According to r²SCAN+rVV10, RbMgAs (P63/mmc) has a formation enthalpy of -0.7 eV atom⁻¹.
According to r2SCAN meta-GGA, RaPd2As2 (I4/mmm) has a formation enthalpy of -0.8 eV atom⁻¹.
According to DFT (PBE), Na2FeAlO4 (Pc) has a formation enthalpy of -2.0 eV atom⁻¹.
According to r2SCAN meta-GGA, LaCoNiP2 (I-4m2) has a formation enthalpy of -1.0 eV atom⁻¹.
According to DFT (PBE), PtIn4 (I41/amd) has a formation enthalpy of -0.2 eV atom⁻¹.
According to r²SCAN+rVV10, K5Cu3Br9 (Cm) has a formation enthalpy of -1.3 eV atom⁻¹.
At the r²SCAN+U level, Mn2FeO6 (P-421m) shows a formation enthalpy of -1.6 eV atom⁻¹.
At the r2SCAN meta-GGA level, BiBO3 (Cc) shows a formation enthalpy of -2.0 eV atom⁻¹.
According to DFT (PBE), NdPt2B (P6222) has a formation enthalpy of -0.9 eV atom⁻¹.
At the DFT (PBE) level, YScPd (P-62m) shows a formation enthalpy of -0.6 eV atom⁻¹.
According to DFT (PBE), Li5OI3 (P4/mmm) has a formation enthalpy of -1.4 eV atom⁻¹.
According to r2SCAN meta-GGA, Ni2BeGaGe (P3m1) has a formation enthalpy of -0.3 eV atom⁻¹.
According to DFT (PBE), NbIr2B2 (Cc) has a formation enthalpy of -0.5 eV atom⁻¹.
According to r²SCAN+rVV10, ordered BeTe0.5Se0.5 (I-42d) has a formation enthalpy of -0.7 eV atom⁻¹.
At the HSEsol level, Tl2CdSiSe4 (I-42m) shows a formation enthalpy of -0.6 eV atom⁻¹.
According to r²SCAN+U, Li3FePtO5 (C2/m) has a formation enthalpy of -1.7 eV atom⁻¹.